Calculations on orthorhombic SrRhSb (Pnma, orthorhombic) with r²SCAN yield a mean Bader charge (Sr) of 1.33 e, a mean Bader charge (Rh) of -0.91 e and a mean Bader charge (Sb) of -0.43 e. With r2SCAN+U, we obtain for α-manganese dioxide a mean Bader charge (Mn) of 2.03 e and a mean Bader charge (O) of -1.01 e. With r²SCAN, we obtain for cubic Ca3Ir4Si4 (I-43m, cubic) a mean Bader charge (Ca) of 1.42 e, a mean Bader charge (Ir) of -2.01 e and a mean Bader charge (Si) of 0.94 e. Calculations on rhombohedral CsBiZn2Br8 (R-3, rhombohedral) with r2SCAN+rVV10 yield a mean Bader charge (Cs) of 0.87 e, a mean Bader charge (Bi) of 1.55 e, a mean Bader charge (Zn) of 1.02 e and a mean Bader charge (Br) of -0.56 e. With r²SCAN, we obtain for LaCuIn4 (Cmcm) a mean Bader charge (La) of 1.36 e, a mean Bader charge (Cu) of -0.50 e and a mean Bader charge (In) of -0.22 e. Calculations on SrHgRuO5 (P63/m) with r²SCAN yield a mean Bader charge (Sr) of 1.69 e, a mean Bader charge (Hg) of 1.03 e, a mean Bader charge (Ru) of 2.18 e and a mean Bader charge (O) of -0.98 e. Calculations on tetragonal SrIn2Ga2 (I4/mmm, tetragonal) with r²SCAN yield a mean Bader charge (Sr) of 1.40 e, a mean Bader charge (In) of -0.18 e and a mean Bader charge (Ga) of -0.52 e. With r²SCAN, we obtain for tetragonal Hf5FeZn4 (P4/mmm, tetragonal) a mean Bader charge (Hf) of 1.13 e, a mean Bader charge (Fe) of -1.34 e and a mean Bader charge (Zn) of -1.08 e. With r²SCAN, we obtain for rhombohedral LaTa2Ni9 (R-3m, rhombohedral) a mean Bader charge (La) of 1.34 e, a mean Bader charge (Ta) of 1.16 e and a mean Bader charge (Ni) of -0.41 e. Calculations on PbIrF7 (P-1) with r2SCAN+rVV10 yield a mean Bader charge (Pb) of 1.67 e, a mean Bader charge (Ir) of 2.52 e and a mean Bader charge (F) of -0.60 e. With r2SCAN+rVV10, we obtain for triclinic Si2As2O7 (P-1, triclinic) a mean Bader charge (Si) of 3.34 e, a mean Bader charge (As) of 1.92 e and a mean Bader charge (O) of -1.50 e. With r2SCAN+rVV10, we obtain for C22H20N2O3 (P1) a mean Bader charge (C) of 0.03 e, a mean Bader charge (H) of 0.06 e, a mean Bader charge (O) of -0.57 e and a mean Bader charge (N) of -0.12 e. With r²SCAN, we obtain for tetragonal Sc6RuRh (I4/mmm, tetragonal) a mean Bader charge (Sc) of 0.78 e, a mean Bader charge (Ru) of -2.39 e and a mean Bader charge (Rh) of -2.27 e. Calculations on MgZn2Fe3O8 (R-3m) with r2SCAN+U yield a mean Bader charge (Mg) of 1.75 e, a mean Bader charge (Zn) of 1.35 e, a mean Bader charge (Fe) of 1.93 e and a mean Bader charge (O) of -1.28 e. With r²SCAN, we obtain for monoclinic HfPd2Au4 (C2/m, monoclinic) a mean Bader charge (Hf) of 1.94 e, a mean Bader charge (Pd) of -0.22 e and a mean Bader charge (Au) of -0.38 e. Calculations on tetragonal Ca2Zn4InGe3 (P-4m2, tetragonal) with r²SCAN yield a mean Bader charge (Ca) of 1.42 e, a mean Bader charge (Zn) of -0.01 e, a mean Bader charge (In) of -0.10 e and a mean Bader charge (Ge) of -0.90 e.